Simulation summary

[WC] ordered Mg0.5Hg0.5S(11-20) surface (R-3m, no. 166), 5.9-Å-thick slab: surface energy per unit area = 0.48 J/m2
[HSE06] ramsdellite TiO2(100) surface, 14.1-Å-thick slab (remark: doubtful: it includes the strain energy of another functional's geometry): surface energy per unit area = 0.53 J/m2; vs experimental value: TiO2 (rutile, P42/mnm): mean surface energy = 2.2 J/m² (surface enthalpy)
[r2SCAN] ordered Sr0.5Ca0.5NbO3(100) surface (I-42m, no. 121), 8.4-Å-thick slab: surface energy per unit area = 1.38 J/m2
[PBEsol] Nb2IrPd (P4/mmm), (110) surface, 7.9 Å film: surface energy per unit area = 2.61 J/m2
[MS-PBEl] Mg3PdAl3Ge2 (P-62m), (10-10) surface, 11.7 Å film (remark: doubtful: it includes the strain energy of another functional's geometry): surface energy per unit area = 0.90 J/m2
[r2SCAN+D3(BJ)-ATM+SOC] Zr4In2N (I41/amd), (110) surface, 7.8 Å film (remark: doubtful: it includes the strain energy of another functional's geometry): surface energy per unit area = 2.06 J/m2
[r2SCAN+D3(BJ)-ATM+SOC] Y2Zr2N3 (C2/m), (001) surface, 5.5 Å film (remark: doubtful: it includes the strain energy of another functional's geometry): surface energy per unit area = 2.03 J/m2
[PBEsol] ordered LaSe0.8S0.2(100) surface (I4/mmm, no. 139), 6.3-Å-thick slab: surface energy per unit area = 0.99 J/m2
[PBEsol] LuAg4 intermetallic (I4/m, no. 87), (110)-oriented surface, 9.4-Å-thick slab: surface energy per unit area = 1.38 J/m2
[PET-OMAD-S (machine-learned potential)] BaAu2BiSb (P4/nmm), (100) surface, 4.9 Å film: surface energy per unit area = 0.49 J/m2
[r2SCAN] Ta2VFe intermetallic (Fm-3m, no. 225), (110)-oriented surface, 6.5-Å-thick slab: surface energy per unit area = 2.87 J/m2
[r2SCAN+D3(BJ)] ScPd5Ag2 intermetallic (I4/mmm, no. 139), (100)-oriented surface, 8.0-Å-thick slab: surface energy per unit area = 1.97 J/m2